According to DFT-PBEsol, Zr2PtCo3Si2Ge2 (space group Pmm2, No. 25) (1/1 superlattice) has a density of states within about 0.4 eV of the Fermi level of 0.526 states/eV per atom.
At the DFT-PBEsol level, W2C3 (space group Cmcm) shows a calculated band gap of 0.0 eV.
At the PET-OMat-S (machine-learned potential) level, V2Cu2AlIn (space group P4/nmm, No. 129) (2/2 superlattice) shows a shear modulus (Hill average) of 59.77 GPa, a Young's modulus (Hill average) of 154.8 GPa, an elastic constant C11 of 178.5 GPa, an elastic constant C12 of 120.3 GPa, an elastic constant C13 of 87.42 GPa and an elastic constant C33 of 186.7 GPa.
At the DFT (r2SCAN) level, NbVRu4Zn2 (space group P4/mmm) (2 + 2 superlattice) shows a density of states within about 0.4 eV of the Fermi level of 0.597 states/eV per atom.
At the vdW-DF2 level, Mn2FeCo (space group C2/m) (2 + 2 superlattice) (remark: doubtful: it includes the strain energy of another functional's geometry) shows a formation energy of 0.1 eV/atom.
According to PET-OMat-S (machine-learned potential), Zr4Co4NiPd (space group Pmmm, No. 47) (1/1 superlattice) has a formation energy of -0.4 eV/atom.
According to DFT-PBEsol, antiperovskite Ca3SnO has a formation energy of -1.7 eV/atom.
According to DFT (r2SCAN), Hf2CuPd (space group Pmm2, No. 25) (3/3 superlattice) has a formation energy of -0.4 eV/atom.